{"compound": "low-density amorphous InGaZnO4 (5.53 g/cm³)", "system": "In atom (neighbours O at 2.06, 2.08, 2.08 and 2.09 Å; nearest metal In at 3.16 Å; 2.26 Å from the defect) at an O vacancy (charge +2; the missing O was bonded to 1 In, 1 Ga and 1 Zn; nearest metals Ga at 2.0 Å, Zn at 2.1 Å, In at 2.3 Å, Ga at 2.6 Å and Ga at 3.3 Å)", "method": "LAK on r2SCAN geometries", "remark": "such values missed their lab check, which had only other elements; a learned potential made the glass; includes a lasting rearrangement of the glass", "quadrupole coupling C_Q of ¹¹⁵In [MHz]": 299, "field-gradient asymmetry η": 0.31}